Q: What does GGA-PBEsol give for the (100) surface of CaMnBi2 (P4/nmm) (6.8 Å film) (remark: not the ground state)?
A: The average DOS within approximately ±0.2 eV of the Fermi level is 0.689 states/eV per atom, the spin polarization near E_F is -6.85 % and the max. atomic spin moment m_s is 2.758 μ_B.

Task: estimate the GGA-PBE result for the C2TaZr(11-20) surface (R-3m) (film thickness 6.4 Å).
Answer: average DOS within approximately ±0.2 eV of the Fermi level 0.434 states/eV per atom

Task: estimate the GGA-PBE result for the Re2Zr(10-10) surface (P63/mmc) (film thickness 13.7 Å).
Answer: average DOS within approximately ±0.2 eV of the Fermi level 0.849 states/eV per atom

Task: estimate the LDA result for the (110) surface of Ni3Zn2Ga (P4/mmm) (3.9 Å film).
Answer: average DOS within approximately ±0.2 eV of the Fermi level 0.655 states/eV per atom

Q: What does r²SCAN give for the (100) surface of HfTiMo2Si4 (C2/m) (18.8 Å film) (remark: doubtful)?
A: The average DOS within approximately ±0.2 eV of the Fermi level is 0.314 states/eV per atom.

Task: estimate the r²SCAN result for a slab model of the (0001) surface of Fe (with a thickness of about 10 Å) (remark: doubtful).
Answer: average DOS within approximately ±0.2 eV of the Fermi level 1.597 states/eV per atom

Q: What does GGA-PBEsol give for the SiTa2(101) surface (I4/mcm) (film thickness 3.9 Å)?
A: The average DOS within approximately ±0.2 eV of the Fermi level is 0.866 states/eV per atom.

Q: What does GGA-PBEsol give for PdSn4 (Ccce)?
A: The average DOS within approximately ±0.2 eV of the Fermi level is 0.332 states/eV per atom.